Computed values

formula  space group  system  method  result
Ga1 K1 O2  Pna2$_{1}$  -  DD-r2SCANH with spin-orbit coupling  computed VBM–CBM gap 6.78 eV
ordered Hf$_{0.5}$Zr$_{0.5}$O$_{2}$  Cmmm  temperature: 300, grain: 20  Boltzmann equation in r2SCAN  directionally averaged lattice thermal conductivity κ$_{L}$ at 300 K from the r2SCAN phonon BTE 19.86 W/m·K; smallest eigenvalue of the κ$_{L}$ tensor at 300 K (r2SCAN-BTE) 15.19 W/m·K; ratio of largest to smallest principal lattice thermal conductivity at 300 K from the phonon Boltzmann equation at the r²SCAN level 1.81; r2SCAN BTE mode-averaged phonon linewidth normalized by frequency at 300 K 1.70 %; ratio of coherence conductivity κ$_{c}$ to total lattice thermal conductivity κ$_{L}$ at 300 K (BTE with the r2SCAN functional) 1.00 %; r2SCAN orientationally averaged lattice thermal conductivity κ$_{lat}$ for 20 nm grains at 300 K 7.7 W/m·K
Ge4 Hf3 Ni2 Pd2 Ti1  Cmm2  -  DFT-r2SCAN  mean atomic volume 17.3 A^3/atom
Au1 Pt1 Te4  P$\bar{3}$m1  wavelength: 633, thickness: 10  r2SCAN+D4  mean absorption cross section per unit volume of a small sphere in water at wavelengths from 400 to 700 nm 16.8 μm² per μm³; mean absorption cross section per unit volume of a small sphere in water at wavelengths from 700 to 1350 nm 2.4 μm² per μm³; average interband ε$_{2}$ from 800 to 2500 nm 75.8
ordered Mg$_{0.5}$Zn$_{0.5}$S  I$\bar{4}$2d  temperature: 300, mass of: Zn, mass: 24.3  Boltzmann equation in r2SCAN, with Zn's mass set to 24.3  κ$_{l}$,avg (300 K, BTE, r2SCAN, mass of one element modified) 31.27 W/m·K; phonon thermal conductivity κ$_{ph}$ in the highest-κ direction at 300 K, from the Boltzmann equation with r2SCAN and a modified mass for one element 31.96 W/m·K; lowest directional κ$_{L}$ at 300 K (r2SCAN, phonon BTE, mass of one element altered) 30.92 W/m·K; lattice thermal conductivity anisotropy κ$_{max}$/κ$_{min}$ at 300 K with one element's mass changed (BTE, r2SCAN) 1.03; isotopically pure average lattice thermal conductivity at 300 K (r2SCAN, BTE, one element's mass changed) 32.69 W/m·K; mean relative phonon linewidth at 300 K (BTE, r2SCAN, one element's mass changed) 0.65 %
Bi1 Te6 Tl9  I4/m  -  r2SCAN+rVV10  enthalpy of formation -0.36 eV/atom
O4 Pt1 V1  P$\bar{4}$2$_{1}$m  -  r2SCAN+U  mean atomic volume 10.3 A^3/atom
Ge1 Li1 Nb1 O5  P2$_{1}$/c  -  r2SCAN+rVV10  pressure coefficient of the mean refractive index 5.19 10⁻³ per GPa; maximum stress-optic coefficient 10.45 per TPa; highest AO figure of merit for longitudinal acoustic waves 17.50 10⁻¹⁵ s³/kg; Brillouin figure (n⁷p²/ρv)_max 369 10⁻⁹ m² s/kg
AcScO3  R-3c  (10-14) surface  DFT-r2SCAN  E$_{surf}$ 1.20 J m⁻²
Al2 Li1 Ni1(111) surface  Fm$\bar{3}$m  spin polarisation off  DFT-r2SCAN  E$_{surf}$ 1.40 J m⁻²
Ca3YCoHf5Ti5SnO28  P1  -  the Bethe-Salpeter equation (on r2SCAN's bands)  S$_{1}$ exciton binding energy (BSE) 1.828 eV; E(first non-dark singlet) − E(S$_{1}$) 763 meV; singlet–triplet exchange splitting of the lowest exciton 677.0 meV
ordered Zr$_{0.75}$Ti$_{0.25}$O$_{2}$  I$\bar{4}$2m  -  DD-r2SCANH with spin-orbit coupling  lowest direct band-to-band transition energy minus band gap in DD-r2SCANH 0.12 eV